{"compound": "LiTlS", "space_group": "P3m1, trigonal", "method": "DFT-PBEsol", "Debye temperature from elastic wave velocities [K]": 134.0}
{"compound": "K2Ag4BiAs", "space_group": "Pmm2", "method": "DFT-HSE06", "Debye temperature from elastic wave velocities [K]": 137.9}
{"compound": "RbAgF2", "space_group": "R-3m", "method": "BEEF-vdW", "Debye temperature from elastic wave velocities [K]": 108.2}
{"compound": "ordered Al0.25In0.75As0.25Sb0.75", "space_group": "Pmm2, orthorhombic", "method": "PET-OMAD-S (machine-learned potential)", "Debye temperature from elastic wave velocities [K]": 208.8}
{"compound": "CaAuAs", "space_group": "P-6m2, hexagonal", "method": "DFT-PBEsol", "Debye temperature from elastic wave velocities [K]": 223.4}
{"compound": "ordered In0.75Al0.25P0.5Sb0.5", "space_group": "Cmm2, orthorhombic", "method": "DFT-PBEsol", "Debye temperature from elastic wave velocities [K]": 252.5}
{"compound": "SrAg2SnGe", "space_group": "Imm2, orthorhombic", "method": "DFT-PBEsol", "Debye temperature from elastic wave velocities [K]": 247.7}
{"compound": "Li4TiSnN4", "space_group": "C2/m, monoclinic", "method": "MACE-MPA-0 (machine-learned potential)", "Debye temperature from elastic wave velocities [K]": 662.5}
{"compound": "SnGe7C2", "space_group": "I-4m2", "method": "DFT (LDA)", "Debye temperature from elastic wave velocities [K]": 360.9}
{"compound": "Na2H4O2BrI", "space_group": "Pmm2", "method": "MACE-MPA-0 (machine-learned potential)", "Debye temperature from elastic wave velocities [K]": 236.7}
{"compound": "In3NPAs", "space_group": "P3m1, trigonal", "method": "DFT-PBEsol", "Debye temperature from elastic wave velocities [K]": 259.9}
{"compound": "MgRuIrAl", "space_group": "F-43m", "method": "DFT-PBEsol", "Debye temperature from elastic wave velocities [K]": 412.6}
{"compound": "CdZr2N", "space_group": "R3m, rhombohedral", "method": "DFT-PBEsol", "Debye temperature from elastic wave velocities [K]": 382.6}
{"compound": "FeSn4", "space_group": "I4/mmm", "method": "PET-OMat-S (machine-learned potential)", "Debye temperature from elastic wave velocities [K]": 247.7}
{"compound": "InAl4NAs4", "space_group": "Imm2, orthorhombic", "method": "MACE-MPA-0 (machine-learned potential)", "Debye temperature from elastic wave velocities [K]": 320.4}
{"compound": "Sn3BiSbSe6", "space_group": "P312", "method": "PET-OMAD-S (machine-learned potential)", "Debye temperature from elastic wave velocities [K]": 187.4}
{"compound": "LaNiB2", "space_group": "Amm2, orthorhombic", "method": "PET-OMat-S (machine-learned potential)", "Debye temperature from elastic wave velocities [K]": 354.7}
{"compound": "Ta5Zr", "space_group": "Cmmm", "method": "DFT-PBEsol", "Debye temperature from elastic wave velocities [K]": 237.0}
{"compound": "Ca2AlSbO6", "space_group": "C2/m, monoclinic", "method": "DFT-PBEsol", "Debye temperature from elastic wave velocities [K]": 630.5}
{"compound": "SrPdTe", "space_group": "P-6m2, hexagonal", "method": "rev-vdW-DF2", "Debye temperature from elastic wave velocities [K]": 203.3}
{"compound": "Ba2CaAl", "space_group": "P4mm, tetragonal", "method": "DFT-PBEsol", "Debye temperature from elastic wave velocities [K]": 164.2}
{"compound": "ordered SrLaNa0.5Li0.5SSe2", "space_group": "Amm2, orthorhombic", "method": "PET-OMat-S (machine-learned potential)", "Debye temperature from elastic wave velocities [K]": 180.7}
{"compound": "Hf2CuSn", "space_group": "P4/mmm, tetragonal", "method": "DFT-PBEsol", "Debye temperature from elastic wave velocities [K]": 250.9}
{"compound": "Ba2AlNbO6 (barium aluminum niobate)", "space_group": "Fm-3m, cubic", "method": "DFT-PBEsol", "Debye temperature from elastic wave velocities [K]": 568.4}